First-principles data

crystal & symmetry & case & functional & result \\
\hline
In₂Al₂AsSb₃ & P1 & neutral native As interstitial, supercell size: 32 atoms & RS-DDH & theoretical largest spacing between adjacent energy levels near the Fermi level 0.581 eV; theoretical ε(lowest unoccupied) − ε(highest occupied) 0.581 eV; total magnetic moment per cell 1 μB; highest spin moment of any atom 0.212 μB \\
Ca2PtGe2 & C2/m & - & r2SCAN+SOC & DOS within ~0.4 eV of E_F 0.389 states/eV per atom \\